DFT results

We ran rev-vdW-DF2 on CH3CH2C(a) → CH3CHC(a) + H(a) on NiSi(111)-Ni/Si (remark: this method missed its lab check) and found that its activation energy from the adsorbed reactant is 0.73 eV. We ran rev-vdW-DF2//r²SCAN+rVV10 on initially clean monoclinic HfO2(-111) with 5.3 O per nm² each replaced by 2 Br (A = 1.31 nm² per surface cell) (remark: a rebuilt layer, which a real surface needn't reach) and found that its vacuum-level shift ΔE_vac from the unmodified surface, with the slab-interior potential as reference is 1.39 eV. We ran HSE06 on r²SCAN+rVV10 geometries on the polar o-phase of HfO2 (Pca2_1) with Si substituting 3.12% of the cations and 3.12% of the O sites left vacant without charge compensation (σ = 0, Hf31SiO62 SQS (one configuration), lowest path found for P reversal of 32 f.u., no constraint on the path) (remark: the saddle is unconfirmed) and found that its theoretical E_g (at the transition state) is 2.14 eV. When a Hf dopant on a Zn site (HfZn) in GaInZnO4 (space group R3m, #160) is calculated with DD-RSH-CAM, the shortest Hf–O bond length, q = +2 is 1.97 Å and the Hf displacement from the ideal lattice site, charge state +2 is 0.06 Å. When the reaction WO(Cp)* → WO* + (Cp)* on W(110) is calculated with r²SCAN+rVV10//rev-vdW-DF2 (remark: the same calculation in rev-vdW-DF2 missed its lab check), the activation energy from the adsorbed reactant is 0.91 eV. We ran HSE06 on r²SCAN+rVV10 geometries on polar orthorhombic (Pca21) HfO2 with Ni on 9.38% of the cation sites and compensating vacancies on 4.69% of the O sites (stress-free, one quasi-random Hf29Ni3O61 cell, uniform polarization reversal with oxygen crossing the cation planes, through Pbcm) and found that its theoretical E_g (at the transition state) is 4.00 eV. We ran optB88-vdW//rev-vdW-DF2 on decomposition of adsorbed CHCHO to adsorbed HCO and adsorbed CH on the Ru(10-15) surface (remark: not checked against measurements) and found that its reaction energy at infinite separation of the adsorbed species is -0.28 eV. When the band of the O-H stretch of weakly hydrogen-bonded OH bonded to Si (the higher in wavenumber of 2 such; one mode per cell) at the reacting site after the step Hf-O-H* + ZrCl4 → Hf-O-ZrCl3* + HCl (earlier: HfCl4 binds at O-H and loses Cl as HCl, then H2O replaces the grafted group's Cl with OH, releasing HCl (three times)) on α-cristobalite SiO2(101) surface with 4.9 single silanol groups per nm² (A_cell = 1.6 nm²) is calculated with rev-vdW-DF2 (remark: not checked against measurements; the product may have lower forms), the I_IR per cell (E ⊥ surface) is 180 km/mol. We ran PBEsol on r²SCAN geometries on vacancy-mediated migration of Pt in WSi2 (space group I4/mmm, #139) (substituting for Si, as a complex with a vacant Si site) (remark: the same calculation in r2SCAN missed its lab check; may not be converged with the cell's size) and found that its extrinsic diffusion activation energy (fixed vacancy concentration) is 0.66 eV. When a C atom (bonded to H, 2 C and Co, and to Ti of the surface; C-C 1.43 Å, C-Co 2.16 Å, C-surface Ti 2.33 Å) of intact adsorbed CoCp2 on bare, unpassivated (001) surface of the C54 polymorph of TiSi2 (at a coverage of 0.64/nm²) is calculated with r²SCAN ΔSCF on r²SCAN+rVV10 geometries (remark: its lab check passed, but had no case like this; the thin slab distorts; the surface is metastable, as it has a lower form; partly dissociated, with a bond stretched by over 18%), the C 1s binding energy (referenced to the Fermi level, calibrated to one measured line) is 284.61 eV. When a neutral Be atom interacting with a neutral Pd atom in vacuum (ΔE = E_pair − ΣE_atom, lowest electronic state identified) is calculated with scalar-relativistic Hartree-Fock (remark: not checked against measurements), the interaction energy at a separation of 0.125 Å is 8473.1 eV, the interaction energy at a separation of 0.15 Å is 6140.0 eV, the interaction energy at a separation of 0.2 Å is 3624.4 eV, the interaction energy at a separation of 0.25 Å is 2341.5 eV, the interaction energy at a separation of 0.3 Å is 1557.3 eV and the interaction energy at a separation of 0.35 Å is 1060.8 eV. When an isolated pair of neutral Y and Hf atoms (lowest electronic state found) is calculated with scalar-relativistic r²SCAN, the highest occupied molecular orbital energy at a separation of 1.4 Å is -2.73 eV, the highest occupied molecular orbital energy at a separation of 1.5 Å is -2.79 eV, the highest occupied molecular orbital energy at a separation of 1.6 Å is -2.77 eV, the highest occupied molecular orbital energy at a separation of 1.8 Å is -2.55 eV, the highest occupied molecular orbital energy at a separation of 2 Å is -2.80 eV and the highest occupied molecular orbital energy at a separation of 2.2 Å is -2.85 eV. We ran LAK on r²SCAN geometries on a Zn atom (neighbours O at 1.89, 1.92, 2.03 and 2.13 Å; H at 1.80 Å; nearest metal Zn at 2.94 Å; 1.8 Å from the defect) at interstitial H (charge 0; as H on metal; nearest metals Zn at 1.8 Å, In at 2.0 Å, Zn at 3.1 Å, In at 3.1 Å and Zn at 3.1 Å) in amorphous In-Ga-Zn oxide (In:Ga:Zn = 4:2:3) (remark: a learned potential made the glass; the structure isn't a minimum in HSE06; this form is never the stable one in HSE06) and found that its s-orbital spin population in the atom's PAW sphere is -0.013 electrons, its p spin population ρ_p inside the atom's PAW sphere is -0.012 electrons and its on-site d spin population (PAW sphere) is 0.104 electrons. When an O atom (bonded to 3 Ga; 2.93 Å from the defect) at an O vacancy (charge +2; the missing O was bonded to 3 Ga; nearest metals Ga at 2.3 Å, Ga at 2.3 Å, Ga at 2.6 Å, Ga at 2.8 Å and Ga at 3.5 Å) in amorphous GaZnO_x (Ga/Zn = 5/1) is calculated with DFT (r2SCAN) (remark: such values missed their lab check; a learned potential made the glass), the ¹⁷O quadrupole coupling constant (C_Q) is 6.39 MHz and the EFG asymmetry parameter η is 0.32. When the gas-phase reaction ZrCp(OiPr)3 → ZrCp(OH)(OiPr)2 + propene is calculated with ωB97M(2)//PBE0-D3(BJ) (remark: not checked against measurements), the H_TS − H_reactants at 298 K, single step is 263.4 kJ mol⁻¹. We ran HSE06 on r²SCAN geometries on the intrinsic SF on (111) in InAs (space group F-43m, #216) (10×10²⁰ e⁻/cm³ in the conduction band) (remark: not checked against measurements) and found that its fault energy per unit area is 39.4 mJ/m². When the Si primary knock-on atom (PKA) in SiGe (space group F-43m, #216) (PKA bonded to 4 Ge, 144-atom supercell, 0 K, recoil along [0.27 -0.77 1], 48° from the direction to a bonded neighbor, impact parameter 1.0 Å relative to the Si atom 3.8 Å ahead) is calculated with r²SCAN molecular dynamics, the maximum PKA displacement at a recoil energy of 6.91 eV is 2.40 Å, the maximum PKA displacement at a recoil energy of 8.29 eV is 2.79 Å, the maximum PKA displacement at a recoil energy of 9.95 eV is 3.29 Å, the maximum PKA displacement at a recoil energy of 10.9 eV is 3.80 Å and the maximum PKA displacement at a recoil energy of 11.9 eV is 5.00 Å. When the etch step *RhF + *F → RhF2(g) (the Rh is an adatom, and takes F from the terrace) on Rh(111) with 9.1 F per nm² on its terrace (0.99 nm² cell) is calculated with RPBE//r²SCAN+rVV10 (remark: not checked against measurements; another form of the site takes a further ligand with no barrier; its electronic state is in doubt; r2SCAN+rVV10's magnetism here may be an artefact; the open-shell product is less sure), the energy change of reaction through to fully separated products is 0.06 eV. When a free-standing (100) film of 6 cation layers cut from antipolar orthorhombic (Pbca) ZrO2 (indexed on a 10.1 × 5.3 × 5.1 Å cell, with 1 NH3 taken up on each face per 27 Å² cell) is calculated with HSE06 on r²SCAN+rVV10 geometries (remark: not checked against measurements; sensitive to the arrangement of H; the k-mesh can miss a band edge), the electron affinity from the bulk CBM, averaged over both surfaces is 1.02 eV. We ran B3LYP-D4/C-PCM on hydrolysis of the V–O bond in the V2O5 cluster model VO(OH)2-OVO(OH)2 by H2O in aqueous solution (hydrolysis in pure water, 3 additional explicit water molecules) (remark: this method missed its lab check; the metal has fewer neighbors than in many solids, so may react far more easily than its film; the metal may hold too few waters; ωB97M-V's barriers on metals are below measured ones; forms with a further bridge, which can be much lower, were left out) and found that its Gibbs free energy increase at 25 °C between the two points that define the ωB97M-V barrier is 51.6 kJ mol⁻¹. When the sublimation 1/2 Cu2(iPr-guan)2(s) → CuC9H20N3(g) (molecular solid, space group C2221, 2 formula units in the primitive cell) is calculated with PBE0-D4//rev-vdW-DF2 (remark: the same calculation in rev-vdW-DF2 missed its lab check on differences between like compounds), the ΔE_sub (static, no vibrations) is 276.5 kJ mol⁻¹ and the ΔH_subl at T = 298 K is 269.8 kJ mol⁻¹. We ran rev-vdW-DF2 on r²SCAN+rVV10 geometries on one Al atom on free-standing pristine monolayer 1H-WSe2, at 2% biaxial tension (remark: the same calculation in r2SCAN+rVV10 missed its lab check) and found that its binding energy at the global-minimum site with respect to the free atom, positive if bound is 1.15 eV. We ran HSE06 on r²SCAN geometries on an O atom (bonded to 1 In, 2 Ga and 1 Zn; 3.89 Å from the defect) at interstitial H (charge -1; as a hydroxyl; nearest metals In at 2.6 Å, In at 2.7 Å, Zn at 2.8 Å, Ga at 2.8 Å and Zn at 3.2 Å) in amorphous phase of In-Ga-Zn-O with 2:1:1 cation stoichiometry (remark: such values missed their lab check; a learned potential made the glass; it may ionize in a larger cell; metals trap two of the electrons, and in HSE06 such forms are almost never as stable as charge +1) and found that its ¹⁷O quadrupole coupling constant (C_Q) is -3.28 MHz. We ran HSE06 on r²SCAN geometries on an O atom (bonded to 1 In and 3 Zn; 3.12 Å from the defect) at an O vacancy holding one H (charge +1; as H on metal; the missing O was bonded to 4 Zn; nearest metals Zn at 1.8 Å, Zn at 1.8 Å, Zn at 2.4 Å, Zn at 2.9 Å and Zn at 3.1 Å) in amorphous InZnO_x (In/Zn = 1/5) (remark: such values missed their lab check; a learned potential made the glass) and found that its ¹⁷O quadrupole coupling constant (C_Q) is 1.29 MHz.